Relaxed structures from a DFT study of these cases:
- H2 adsorbed on amorphous TiO2 with 4.1 OH per nm², carrying the product of O-H* + Ru(EtCp)(NC4H4) → O-Ru(EtCp)* + pyrrole
- the reaction Ru(EtCp)* + H2 → RuH(EtCp)* + H* (with that H on an atom that held the fragment) on amorphous TiO2 with 4.1 OH per nm², carrying the product of O-H* + Ru(EtCp)(NC4H4) → O-Ru(EtCp)* + pyrrole
- the reaction Ru(EtCp)* + H2 → RuH* + EtCpH on amorphous TiO2 with 4.1 OH per nm², carrying the product of O-H* + Ru(EtCp)(NC4H4) → O-Ru(EtCp)* + pyrrole

They can include metastable forms and reference structures, such as a clean host or a free molecule. Learned potentials proposed many of the starting structures, and made any amorphous part.

A slab (C7H14O75RuTi36), relaxed in r2SCAN+rVV10 with the first 47 atoms held:
133
Lattice="13 0 0 -6.5 11.2583 0 0 0 30" pbc="T T F"
O 7.145 3.862 6
O -3.152 5.491 6.403
O 4.19 3.112 6.476
O 3.922 0.177 6.751
Ti 8.773 4.061 6.781
O -2.293 8.465 6.923
O 9.6 2.466 7.042
Ti 5.65 3.967 7.07
Ti -2.344 6.75 7.476
Ti 3.905 1.723 7.724
O 5.365 5.664 7.66
Ti -2.189 10.043 7.885
O -0.652 6.258 7.987
Ti 9.406 1.253 8.396
O 8.118 4.448 8.43
O 4.618 8.38 8.356
O 4.009 11.092 8.418
O 5.609 2.754 8.466
O 7.615 0.843 8.588
O 2.293 1.978 8.579
O -0.467 9.516 8.633
O -3.709 9.711 8.83
Ti 5.281 6.845 9.042
O 4.681 0.531 9.054
O -3.212 6.684 9.059
O 7.301 7.459 9.077
O 1.489 4.777 9.332
O 6.505 10.214 9.358
Ti 4.756 9.804 9.48
Ti 6.247 1.338 9.596
Ti 8.244 5.801 9.605
Ti 0.102 5.889 9.558
Ti -5.104 9.102 9.731
O 9.808 2.031 9.946
O 3.756 6.204 9.909
Ti 1.299 1.832 10.098
Ti 0.307 9.35 10.187
O 2.165 9.78 10.227
O -0.526 1.768 10.281
O 6.402 5.481 10.282
O 0.693 7.411 10.531
Ti 2.87 4.807 10.566
O -1.097 5.112 10.661
O 4.293 3.589 10.766
O 5.373 8.192 10.752
O -0.17 11.157 10.923
O 1.778 0.325 10.963
O 6.787 2.581 11.081
Ti 10.988 1.425 11.194
O 8.903 5.04 11.154
O 1.799 3.082 11.331
O -1.353 8.968 11.35
O 4.397 10.729 11.263
Ti 5.802 4.262 11.447
O -4.434 8.74 11.436
Ti -2.452 4.95 11.834
Ti 2.675 10.115 11.95
O 10.705 3.065 12.142
O 1.993 5.469 12.109
O 8.804 0.725 12.169
Ti 1.531 7.272 12.305
Ti -2.876 8.58 12.296
O 4.693 5.613 12.373
Ti 5.068 7.525 12.361
O 3.151 8.153 12.375
O 0.961 9.376 12.423
O -2.465 6.77 12.526
Ti 2.197 0.127 12.734
Ti 7.483 1.837 12.669
Ti -0.716 10.39 12.7
O -2.684 10.542 12.791
O 6.808 7.012 12.99
O 11.911 1.202 13.086
Ti 1.871 3.465 13.199
O 6.313 3.925 13.333
O 5.496 9.031 13.427
O 6.285 0.76 13.467
O 2.258 1.699 13.539
O -5.548 10.4 13.634
O -2.255 4.757 13.799
O 0.628 6.979 13.819
Ti -1.46 3.022 13.881
Ti 5.462 10.844 13.92
O 0.264 3.599 13.958
O -3.757 8.217 14.042
Ti 7.332 8.402 13.968
O 8.377 2.633 14.134
O 3.534 10.526 14.052
Ti 4.762 4.989 14.199
O -0.954 9.3 14.205
O 3.235 4.084 14.253
Ti -2.978 6.442 14.396
O 4.391 6.745 14.676
H 7.148 0.38 15.018
Ti 7.454 4.187 15.033
O 8.453 5.664 14.971
Ti -0.028 8.048 15.134
O 10.797 2.453 15.401
O -1.654 6.915 15.485
O 1.483 9.01 15.533
O 7.905 0.401 15.633
O 5.852 4.682 15.699
O 6.751 8.182 15.671
Ti 2.824 10.159 15.695
O 5.808 11.178 15.675
Ti 9.068 1.951 15.808
Ti 5.052 7.61 16.145
H 6.296 10.488 16.147
H -2.859 9.947 16.282
O 8.182 3.287 16.543
O 4.059 9.058 16.506
H -4.584 9.786 16.561
H 2.712 0.077 16.869
O 9.871 0.455 16.882
H 10.844 0.475 16.896
C -3.674 10.252 16.942
O -0.04 7.59 17.08
H 8.182 7.493 17.152
H 5.413 5.677 17.462
Ru -1.997 7.107 17.508
O 5.106 6.583 17.625
H 0.574 8.015 17.683
C -4.07 7.326 17.912
H 9.016 5.098 18.031
C 9.371 6.058 18.377
C -3.411 9.827 18.384
C -3.295 8.349 18.575
H -2.499 10.301 18.755
H -4.226 10.185 19.027
C -2.593 6.28 19.355
C -2.413 7.685 19.501
H -2.039 5.511 19.872
H -1.699 8.175 20.148

A slab (C7H16O75RuTi36), relaxed in r2SCAN+rVV10 with the first 47 atoms held:
135
Lattice="13 0 0 -6.5 11.2583 0 0 0 30" pbc="T T F"
O 7.145 3.862 6
O -3.152 5.491 6.403
O 4.19 3.112 6.476
O 3.922 0.177 6.751
Ti 8.773 4.061 6.781
O -2.293 8.465 6.923
O 9.6 2.466 7.042
Ti 5.65 3.967 7.07
Ti -2.344 6.75 7.476
Ti 3.905 1.723 7.724
O 5.365 5.664 7.66
Ti -2.189 10.043 7.885
O -0.652 6.258 7.987
Ti 9.406 1.253 8.396
O 8.118 4.448 8.43
O 4.618 8.38 8.356
O 4.009 11.092 8.418
O 5.609 2.754 8.466
O 7.615 0.843 8.588
O 2.293 1.978 8.579
O -0.467 9.516 8.633
O -3.709 9.711 8.83
Ti 5.281 6.845 9.042
O 4.681 0.531 9.054
O -3.212 6.684 9.059
O 7.301 7.459 9.077
O 1.489 4.777 9.332
O 6.505 10.214 9.358
Ti 4.756 9.804 9.48
Ti 6.247 1.338 9.596
Ti 8.244 5.801 9.605
Ti 0.102 5.889 9.558
Ti -5.104 9.102 9.731
O 9.808 2.031 9.946
O 3.756 6.204 9.909
Ti 1.299 1.832 10.098
Ti 0.307 9.35 10.187
O 2.165 9.78 10.227
O -0.526 1.768 10.281
O 6.402 5.481 10.282
O 0.693 7.411 10.531
Ti 2.87 4.807 10.566
O -1.097 5.112 10.661
O 4.293 3.589 10.766
O 5.373 8.192 10.752
O -0.17 11.157 10.923
O 1.778 0.325 10.963
O 6.787 2.581 11.082
Ti 10.987 1.422 11.193
O 8.903 5.036 11.152
O 1.798 3.083 11.331
O -1.354 8.97 11.349
O 4.399 10.726 11.266
Ti 5.803 4.261 11.447
O -4.438 8.745 11.433
Ti -2.451 4.947 11.831
Ti 2.673 10.115 11.949
O 10.706 3.064 12.141
O 1.994 5.47 12.108
O 8.807 0.724 12.167
Ti 1.534 7.275 12.305
Ti -2.88 8.584 12.291
O 4.696 5.613 12.377
Ti 5.072 7.524 12.362
O 3.153 8.149 12.375
O 0.964 9.368 12.421
O -2.472 6.771 12.514
Ti 2.193 0.126 12.735
Ti 7.481 1.831 12.668
Ti -0.716 10.376 12.715
O -2.689 10.543 12.792
O 6.809 7.021 12.992
O 11.903 1.199 13.09
Ti 1.87 3.465 13.199
O 6.313 3.921 13.334
O 5.485 9.028 13.442
O 6.29 0.754 13.472
O 2.256 1.7 13.539
O -5.559 10.402 13.631
O -2.246 4.758 13.799
O 0.642 6.977 13.83
Ti -1.459 3.021 13.88
Ti 5.448 10.841 13.925
O 0.264 3.6 13.963
O -3.77 8.225 14.027
Ti 7.327 8.411 13.979
O 8.381 2.628 14.133
O 3.518 10.523 14.064
Ti 4.764 4.986 14.204
O -0.947 9.289 14.198
O 3.232 4.088 14.254
Ti -2.994 6.442 14.374
O 4.406 6.741 14.69
H 7.143 0.387 15.028
Ti 7.452 4.18 15.028
O 8.435 5.666 14.954
Ti -0.029 8.016 15.152
O 10.806 2.461 15.409
O -1.72 6.982 15.47
O 7.9 0.411 15.644
O 1.444 9.026 15.58
O 5.849 4.658 15.704
O 6.768 8.197 15.693
Ti 2.807 10.156 15.708
O 5.805 11.167 15.68
Ti 9.072 1.952 15.808
H -2.773 9.587 16.08
H 6.283 10.462 16.141
Ti 5.064 7.617 16.152
O 8.19 3.29 16.544
O 4.047 9.05 16.509
H -4.377 9.81 16.767
H -3.225 11.147 16.778
O 9.876 0.454 16.88
H 10.849 0.466 16.884
H -1.533 4.879 16.942
C -3.322 10.067 16.892
O 0.06 7.357 17.012
H 8.44 7.45 17.119
H -0.864 5.049 17.412
H 5.412 5.667 17.432
Ru -1.853 6.549 17.522
O 5.119 6.573 17.621
H 0.68 7.72 17.646
C -3.854 7.219 17.907
H 8.762 5.043 18.231
C -2.811 9.616 18.256
H -1.767 9.921 18.383
C 9.316 5.933 18.489
C -2.913 8.142 18.488
H -3.371 10.132 19.046
C -2.628 6.032 19.459
C -2.157 7.374 19.454
H -2.247 5.228 20.071
H -1.347 7.754 20.062

A slab (C7H16O75RuTi36), relaxed in r2SCAN+rVV10 with the first 47 atoms held:
135
Lattice="13 0 0 -6.5 11.2583 0 0 0 30" pbc="T T F"
O 7.145 3.862 6
O -3.152 5.491 6.403
O 4.19 3.112 6.476
O 3.922 0.177 6.751
Ti 8.773 4.061 6.781
O -2.293 8.465 6.923
O 9.6 2.466 7.042
Ti 5.65 3.967 7.07
Ti -2.344 6.75 7.476
Ti 3.905 1.723 7.724
O 5.365 5.664 7.66
Ti -2.189 10.043 7.885
O -0.652 6.258 7.987
Ti 9.406 1.253 8.396
O 8.118 4.448 8.43
O 4.618 8.38 8.356
O 4.009 11.092 8.418
O 5.609 2.754 8.466
O 7.615 0.843 8.588
O 2.293 1.978 8.579
O -0.467 9.516 8.633
O -3.709 9.711 8.83
Ti 5.281 6.845 9.042
O 4.681 0.531 9.054
O -3.212 6.684 9.059
O 7.301 7.459 9.077
O 1.489 4.777 9.332
O 6.505 10.214 9.358
Ti 4.756 9.804 9.48
Ti 6.247 1.338 9.596
Ti 8.244 5.801 9.605
Ti 0.102 5.889 9.558
Ti -5.104 9.102 9.731
O 9.808 2.031 9.946
O 3.756 6.204 9.909
Ti 1.299 1.832 10.098
Ti 0.307 9.35 10.187
O 2.165 9.78 10.227
O -0.526 1.768 10.281
O 6.402 5.481 10.282
O 0.693 7.411 10.531
Ti 2.87 4.807 10.566
O -1.097 5.112 10.661
O 4.293 3.589 10.766
O 5.373 8.192 10.752
O -0.17 11.157 10.923
O 1.778 0.325 10.963
O 6.784 2.577 11.087
Ti 10.987 1.427 11.195
O 8.902 5.041 11.156
O 1.8 3.081 11.333
O -1.364 8.977 11.33
O 4.396 10.729 11.266
Ti 5.803 4.26 11.447
O -4.426 8.75 11.435
Ti -2.452 4.955 11.834
Ti 2.672 10.119 11.949
O 10.709 3.07 12.139
O 1.994 5.47 12.107
O 8.8 0.727 12.168
Ti 1.53 7.273 12.303
Ti -2.868 8.593 12.305
O 4.694 5.608 12.375
Ti 5.064 7.52 12.358
O 3.148 8.147 12.373
O 0.96 9.366 12.421
O -2.468 6.777 12.525
Ti 2.185 0.127 12.734
Ti 7.475 1.831 12.676
Ti -0.718 10.37 12.706
O -2.692 10.563 12.788
O 6.8 7.017 12.996
O 11.899 1.201 13.093
Ti 1.869 3.463 13.199
O 6.316 3.919 13.334
O 5.476 9.031 13.426
O 6.291 0.74 13.483
O 2.244 1.698 13.549
O -5.566 10.4 13.63
O -2.26 4.758 13.801
O 0.632 6.958 13.825
Ti -1.46 3.027 13.88
Ti 5.438 10.839 13.92
O 0.261 3.61 13.957
O -3.783 8.226 14.04
Ti 7.316 8.412 13.976
O 8.382 2.634 14.135
O -1.015 9.217 14.131
O 3.506 10.521 14.053
Ti 4.766 4.979 14.201
O 3.238 4.077 14.252
Ti -2.995 6.447 14.385
O 4.398 6.734 14.683
H 7.138 0.417 15.025
Ti 7.46 4.185 15.038
O 8.441 5.679 14.972
Ti -0.063 7.989 15.135
O 10.812 2.457 15.408
O -1.729 6.942 15.515
O 1.375 9.076 15.524
O 7.893 0.435 15.643
O 5.85 4.653 15.704
O 6.729 8.224 15.685
H -3.154 9.83 15.737
Ti 2.771 10.162 15.688
O 5.79 11.136 15.681
Ti 9.08 1.96 15.813
H 4.639 0.646 15.909
Ti 5.032 7.62 16.146
H 6.264 10.414 16.122
O 8.204 3.304 16.545
O 3.976 9.026 16.502
H -0.868 10.604 16.565
C -3.005 10.266 16.73
C -1.786 11.176 16.719
O 9.867 0.443 16.872
H 10.84 0.44 16.878
H -3.904 10.862 16.939
O 0.138 7.35 17.002
H 8.308 7.861 17.173
H 5.415 5.669 17.411
H 0.762 7.838 17.546
H -2.068 5.478 17.582
O 5.114 6.571 17.609
Ru -1.902 7.254 17.601
H 4.817 0.469 17.656
C -2.937 9.16 17.736
C -3.866 8.054 17.842
H -1.319 5.588 17.934
C -2.024 9.022 18.828
C -3.521 7.286 18.989
H -1.171 9.661 19.008
H 8.968 6.393 19.319
C -2.369 7.878 19.608
H -1.876 7.542 20.507

A slab (C7H14O75RuTi36), relaxed in r2SCAN+rVV10 with the first 47 atoms held:
133
Lattice="13 0 0 -6.5 11.2583 0 0 0 30" pbc="T T F"
O 7.145 3.862 6
O -3.152 5.491 6.403
O 4.19 3.112 6.476
O 3.922 0.177 6.751
Ti 8.773 4.061 6.781
O -2.293 8.465 6.923
O 9.6 2.466 7.042
Ti 5.65 3.967 7.07
Ti -2.344 6.75 7.476
Ti 3.905 1.723 7.724
O 5.365 5.664 7.66
Ti -2.189 10.043 7.885
O -0.652 6.258 7.987
Ti 9.406 1.253 8.396
O 8.118 4.448 8.43
O 4.618 8.38 8.356
O 4.009 11.092 8.418
O 5.609 2.754 8.466
O 7.615 0.843 8.588
O 2.293 1.978 8.579
O -0.467 9.516 8.633
O -3.709 9.711 8.83
Ti 5.281 6.845 9.042
O 4.681 0.531 9.054
O -3.212 6.684 9.059
O 7.301 7.459 9.077
O 1.489 4.777 9.332
O 6.505 10.214 9.358
Ti 4.756 9.804 9.48
Ti 6.247 1.338 9.596
Ti 8.244 5.801 9.605
Ti 0.102 5.889 9.558
Ti -5.104 9.102 9.731
O 9.808 2.031 9.946
O 3.756 6.204 9.909
Ti 1.299 1.832 10.098
Ti 0.307 9.35 10.187
O 2.165 9.78 10.227
O -0.526 1.768 10.281
O 6.402 5.481 10.282
O 0.693 7.411 10.531
Ti 2.87 4.807 10.566
O -1.097 5.112 10.661
O 4.293 3.589 10.766
O 5.373 8.192 10.752
O -0.17 11.157 10.923
O 1.778 0.325 10.963
O 6.788 2.582 11.078
Ti 10.988 1.425 11.194
O 8.904 5.042 11.154
O 1.799 3.082 11.33
O 4.397 10.729 11.262
Ti 5.802 4.262 11.447
O -4.434 8.738 11.437
O -1.352 8.967 11.35
Ti -2.451 4.951 11.835
Ti 2.677 10.113 11.951
O 10.706 3.065 12.143
O 1.993 5.468 12.11
O 8.804 0.723 12.169
Ti 1.527 7.271 12.31
Ti -2.876 8.577 12.297
O 4.693 5.613 12.372
Ti 5.067 7.526 12.362
O 3.15 8.153 12.377
O 0.959 9.38 12.423
O -2.462 6.77 12.53
Ti 2.2 0.129 12.734
Ti 7.485 1.838 12.665
Ti -0.716 10.396 12.693
O -2.682 10.541 12.79
O 6.809 7.009 12.986
O 11.916 1.202 13.084
Ti 1.871 3.468 13.198
O 6.314 3.923 13.332
O 5.503 9.032 13.423
O 6.283 0.764 13.463
O 2.261 1.702 13.538
O -5.543 10.399 13.633
O -2.251 4.756 13.8
O 0.617 6.984 13.815
Ti -1.458 3.022 13.881
Ti 5.469 10.846 13.92
O 0.266 3.6 13.96
O -3.751 8.216 14.044
Ti 7.336 8.399 13.964
O 3.542 10.53 14.049
O 8.38 2.63 14.13
Ti 4.763 4.991 14.199
O -0.952 9.313 14.211
O 3.234 4.088 14.254
Ti -2.972 6.44 14.403
O 4.393 6.746 14.676
H 7.15 0.369 15.012
Ti 7.454 4.182 15.031
O 8.458 5.655 14.97
Ti -0.035 8.066 15.134
O 10.796 2.451 15.4
O -1.641 6.903 15.49
O 1.506 8.991 15.515
O 7.908 0.389 15.625
O 5.854 4.683 15.698
O 6.758 8.175 15.666
Ti 2.833 10.152 15.689
O 5.817 11.184 15.674
Ti 9.067 1.942 15.803
Ti 5.059 7.609 16.145
H 6.317 10.503 16.147
O 8.176 3.273 16.54
O 4.073 9.061 16.506
H -2.867 10.006 16.468
H -4.59 9.692 16.583
O 9.873 0.45 16.878
H 10.845 0.472 16.896
H 2.545 0.021 17.043
O -0.115 7.736 17.101
C -3.759 10.206 17.067
H 8.133 7.382 17.16
H 5.426 5.682 17.471
Ru -2.034 7.107 17.506
O 5.122 6.589 17.629
H 0.477 8.182 17.709
H 9.066 4.987 17.944
C -4.114 7.212 17.915
C 9.382 5.946 18.327
C -3.583 9.716 18.503
C -3.39 8.24 18.628
H -2.736 10.224 18.971
H -4.468 9.987 19.093
C -2.59 6.174 19.311
C -2.477 7.579 19.522
H -1.998 5.41 19.792
H -1.787 8.073 20.19

A slab (H6O75RuTi36), relaxed in r2SCAN+rVV10 with the first 47 atoms held:
118
Lattice="13 0 0 -6.5 11.2583 0 0 0 30" pbc="T T F"
O 7.145 3.862 6
O -3.152 5.491 6.403
O 4.19 3.112 6.476
O 3.922 0.177 6.751
Ti 8.773 4.061 6.781
O -2.293 8.465 6.923
O 9.6 2.466 7.042
Ti 5.65 3.967 7.07
Ti -2.344 6.75 7.476
Ti 3.905 1.723 7.724
O 5.365 5.664 7.66
Ti -2.189 10.043 7.885
O -0.652 6.258 7.987
Ti 9.406 1.253 8.396
O 8.118 4.448 8.43
O 4.618 8.38 8.356
O 4.009 11.092 8.418
O 5.609 2.754 8.466
O 7.615 0.843 8.588
O 2.293 1.978 8.579
O -0.467 9.516 8.633
O -3.709 9.711 8.83
Ti 5.281 6.845 9.042
O 4.681 0.531 9.054
O -3.212 6.684 9.059
O 7.301 7.459 9.077
O 1.489 4.777 9.332
O 6.505 10.214 9.358
Ti 4.756 9.804 9.48
Ti 6.247 1.338 9.596
Ti 8.244 5.801 9.605
Ti 0.102 5.889 9.558
Ti -5.104 9.102 9.731
O 9.808 2.031 9.946
O 3.756 6.204 9.909
Ti 1.299 1.832 10.098
Ti 0.307 9.35 10.187
O 2.165 9.78 10.227
O -0.526 1.768 10.281
O 6.402 5.481 10.282
O 0.693 7.411 10.531
Ti 2.87 4.807 10.566
O -1.097 5.112 10.661
O 4.293 3.589 10.766
O 5.373 8.192 10.752
O -0.17 11.157 10.923
O 1.778 0.325 10.963
O 6.782 2.576 11.083
Ti 10.986 1.423 11.195
O 8.908 5.032 11.15
O 1.793 3.083 11.345
O -1.381 8.977 11.308
O 4.396 10.732 11.272
Ti 5.805 4.26 11.446
O -4.396 8.741 11.431
Ti -2.451 4.954 11.834
Ti 2.666 10.12 11.956
O 2.001 5.472 12.108
O 8.8 0.731 12.172
O 10.701 3.05 12.167
Ti 1.542 7.28 12.249
Ti -2.851 8.58 12.339
O 4.699 5.619 12.37
Ti 5.073 7.529 12.367
O 3.16 8.168 12.377
O 0.961 9.378 12.418
O -2.475 6.755 12.572
Ti 2.148 0.113 12.744
Ti 7.461 1.821 12.674
Ti -0.744 10.376 12.68
O -2.713 10.59 12.778
O 6.801 7.021 13.021
O 11.944 1.182 13.098
Ti 1.85 3.459 13.215
O 6.309 3.921 13.328
O 6.267 0.733 13.476
O 5.46 9.014 13.477
O 2.115 1.699 13.572
O 0.459 6.964 13.632
O -5.579 10.371 13.642
O -2.254 4.709 13.805
Ti -1.488 2.932 13.915
O 0.232 3.768 14.034
Ti 7.327 8.393 14.034
O -1.062 9.136 14.019
Ti 5.391 10.809 13.959
O 8.344 2.616 14.141
O -3.769 8.228 14.088
O 3.459 10.503 14.086
O 3.229 4.06 14.229
Ti 4.767 4.984 14.19
Ti -2.942 6.481 14.479
O 4.337 6.715 14.682
H 7.058 0.393 15.003
Ti 7.466 4.19 15.041
Ru -0.71 5.431 14.965
O 8.504 5.644 14.987
Ti -0.096 7.957 15.104
O 10.734 2.293 15.365
O 7.812 0.393 15.624
O 5.861 4.718 15.681
O -1.69 7.069 15.748
O 6.717 8.154 15.719
O 1.268 9.027 15.668
Ti 2.699 10.105 15.723
O 5.771 11.11 15.705
Ti 8.986 1.893 15.825
H 1.608 6.093 15.94
O 0.697 6.337 16.141
H -1.299 4.615 16.155
Ti 5.012 7.576 16.158
H 6.275 10.425 16.17
O 8.144 3.266 16.54
O 3.952 8.995 16.46
O 9.768 0.371 16.898
H 10.739 0.374 16.951
H 5.35 5.669 17.569
O 4.972 6.557 17.635
